| formula | space group | functional | result |
|---|---|---|---|
| Pb2Sb2O7 | Ima2 | r2SCANh | computed least direct gap 3.40 eV; density 8.31 g/cm³; energy above competing phases 5 meV/atom |
| hexagonal W7MoSe16 | #187 | strained cells' levels (r2SCAN, without spin-orbit coupling) | holes' deformation potential 3.8 eV |